Calculated properties

Q: What does DFT (LDA) give for PdAu4Cu3Sn4 (C2/m) (+1.6% uniaxial strain along [010], other dimensions held)?
A: The density of states within about 0.4 eV of the Fermi energy is 0.322 states/eV per atom, the energy difference ΔE with respect to the unstrained lattice is 2.921 meV atom⁻¹ and the σ (uniaxial, tension positive) is 3.193 GPa.

Q: What does PBE0@PBE give for BaMgC2O6 (R-3c) (at 16 GPa)?
A: The theoretical min. direct gap is 6.975 eV.

Task: estimate the DFT-PBEsol result for hexagonal ordered Hf₀.₈₇₅Zr₀.₁₂₅N (P6̄m2, no. 187) (-2% biaxial strain parallel to (101̄0)).
Answer: density of states within about 0.4 eV of the Fermi energy 0.220 states/eV per atom, energy difference ΔE with respect to the unstrained lattice 18.98 meV atom⁻¹ and half-trace of the in-plane stress tensor (compression negative) -13.65 GPa

Q: What does DFT (r2SCAN) give for rock-salt CdTe (Fm-3m) (-0.75% uniaxial strain along [110])?
A: The density of states within about 0.2 eV of the Fermi energy is 0.339 states/eV per atom, the mean Fermi speed is 5.101 10⁵ m/s, the energy difference ΔE with respect to the unstrained lattice is 0.297 meV atom⁻¹ and the σ (uniaxial, tension positive) is -0.404 GPa.

Task: estimate the DFT (r2SCAN) result for orthorhombic VNb₃O₈ (Cmmm, no. 65) (remark: not the ground state).
Answer: formation enthalpy -2.81 eV per atom

Q: What does DFT (LDA) give for rhombohedral SnMn₃P (R3̄m, no. 166)?
A: The density of states within about 0.4 eV of the Fermi energy is 0.747 states/eV per atom and the largest atomic spin magnetic moment is 2.623 Bohr magnetons.

Q: What does PBE+D3(BJ) give for trigonal ordered MoSe₀.₅Te₁.₅ (P3m1, no. 156) (-2.25% biaxial strain parallel to (0001))?
A: The unit-cell parameter a is 3.362 Å, the c lattice constant is 13.58 Å, the mass per unit volume is 8.164 g/cm^3, the average nearest-neighbor distance is 2.644 Å, the shortest Te–neighbor distance in the first coordination shell is 2.695 Å and the distance from tellurium to the furthest atom in its first coordination sphere is 2.707 Å.

Q: What does LDA (VWN) give for GdRuNiSi2 (I-4m2)?
A: The theoretical bandgap is 0.00 eV.

Task: estimate the GLLB-SC result for PbGa2O4 (Cc) (+0.75% biaxial strain in the (001) plane).
Answer: theoretical bandgap 5.66 eV

Task: estimate the DFT (r2SCAN) result for tetragonal Zr₂LaKO₆ (I4̄2m, no. 121) (-2.4% biaxial strain parallel to (001)).
Answer: electron effective mass m* 1.20 m_e

Q: What does DFT-PBEsol give for tetragonal Y₂LuO₄Cl (P4/mmm, no. 123) (under 9 GPa pressure)?
A: The hole effective mass (harmonic mean over directions) is 1.134 m_e.

Task: estimate the r2SCAN+rVV10 result for GaBP2 (P-3m1).
Answer: mass per unit volume 4.116 g/cm^3, average nearest-neighbor distance 2.190 Å, unit-cell parameter a 3.216 Å, c lattice constant 12.84 Å and average of the 6 shortest interatomic distances from the Ga site 2.532 Å

Task: estimate the DFT-PBE result for TiAs (P63/mmc).
Answer: density of states within about 0.2 eV of the Fermi energy 0.432 states/eV per atom

Task: estimate the DFT-PBE result for MoSiAs (P4/nmm) (on the lattice of NbSiAs) (remark: without LO-TO splitting).
Answer: highest phonon wavenumber at q = 0 (without LO–TO splitting) 414 cm⁻¹

Task: estimate the hybrid DFT (HSE06) result for cassiterite (SnO₂).
Answer: theoretical bandgap 2.65 eV
Measurements on it find a band gap of 3.5 eV (rutile).

Q: What does DFT-PBE give for Sn2GeSi (P3m1)?
A: The cell volume per atom is 29.3 A^3/atom.